First-principles data

| crystal | symmetry | system | theory | result |
|---|---|---|---|---|
| Sr6YMn(BO3)6 | P-1 | (3-10) slab, 2 O termination above O | r2SCAN+U | moment within spheres of topmost atoms (Mn) 3.29 μB |
| Ag2Pd(SO4)2 | P-1 | (010) surface, ending in O over AgSO, from the bulk band edges | r²SCAN | electron affinity 5.5 eV |
| α-quartz germania | - | (Hf_Ge + V_O) complex | r²SCAN | binding energy (positive if they attract) (Hf_Ge(0) + v_O(+2) → Hf_Ge–v_O(+2)) 1.02 eV; binding energy (positive if they attract) (Hf_Ge(0) + v_O(0) → Hf_Ge–v_O(0)) -0.55 eV |
| Si2N2O | Cmc21 | Al on Si's site next to O on N's site | HSE06 | transition level above valence band (+1/0) 0.05 eV; transition level below conduction band (+1/0) 6.55 eV |